First-principles data

With r²SCAN + spin-orbit coupling, we obtain for Y4Te3Se2S2 (space group C2/m) a S_undoped(900 K) of -661 μV K⁻¹.